DFT results

half-Heusler HfPdSn [F-43m] by revPBE → polycrystalline shear modulus in the Voigt-Reuss-Hill approximation 56.35 GPa, polycrystalline Young's modulus (Hill) 145.7 GPa, c11 177.1 GPa, c12 87.29 GPa, c44 65.56 GPa
Ti2PtNiSn2 [R3m] by MACE-MPA-0 (machine-learned potential) → polycrystalline shear modulus in the Voigt-Reuss-Hill approximation 53.31 GPa, polycrystalline Young's modulus (Hill) 140.7 GPa, c11 203.1 GPa, c12 97.15 GPa, c13 92.49 GPa, c33 201.1 GPa
L12 PtPd3, using the MnPd3 cell parameters by PET-OMat-S (machine-learned potential) → polycrystalline shear modulus in the Voigt-Reuss-Hill approximation 48.86 GPa, polycrystalline Young's modulus (Hill) 135.3 GPa, c11 230.1 GPa, c12 178.1 GPa, c44 74.42 GPa, νH 0.385
LaLuAl2O6 [#123] by LDA → polycrystalline shear modulus in the Voigt-Reuss-Hill approximation 147.8 GPa, polycrystalline Young's modulus (Hill) 364.5 GPa, c11 401.0 GPa, c12 149.7 GPa, c13 135.2 GPa
Ga5AlAs6 [R3] by PET-OMat-S (machine-learned potential) → polycrystalline shear modulus in the Voigt-Reuss-Hill approximation 38.35 GPa, polycrystalline Young's modulus (Hill) 94.80 GPa, c11 115.2 GPa, c12 39.58 GPa, c13 23.60 GPa, c33 134.6 GPa
Fe9Ga2Si [#139] by PET-OMat-S (machine-learned potential) → polycrystalline shear modulus in the Voigt-Reuss-Hill approximation 56.02 GPa, polycrystalline Young's modulus (Hill) 146.6 GPa, c11 264.1 GPa, c12 13.52 GPa, c13 118.5 GPa, c33 131.6 GPa
In3GaAl2Sb6 [#156] by PET-OMat-S (machine-learned potential) → polycrystalline shear modulus in the Voigt-Reuss-Hill approximation 21.20 GPa, polycrystalline Young's modulus (Hill) 54.33 GPa, c11 74.14 GPa, c12 28.27 GPa, c13 22.12 GPa, c33 79.61 GPa
Cu [Fm-3m] by EAM (force field) → polycrystalline shear modulus in the Voigt-Reuss-Hill approximation 47.96 GPa, polycrystalline Young's modulus (Hill) 128.9 GPa, c11 170.0 GPa, c12 121.8 GPa, c44 75.81 GPa [lab value: shear modulus = 46 GPa (298 K, annealed), Young's modulus = 125 GPa (annealed), C11 = 169 GPa (cubic, 298 K), C12 = 121.4 GPa (fcc), C44 = 75.7 GPa (fcc)]